First-principles data

At the PBEsol ΔSCF on r2SCAN+rVV10 geometries level, an O atom (in C5CrO5; bonded to C; one of 4 alike) of reacted Cr(CO)6 (split into C5CrO5 (on Al and Ni) and CO (on Ni)) on pristine NiAl (110) facet (coverage 1.08 per nm²) (remark: its lab check passed, but had no case like this; other products may be lower) shows an O 1s binding energy (referenced to the Fermi level, calibrated to one measured line) of 531.96 eV.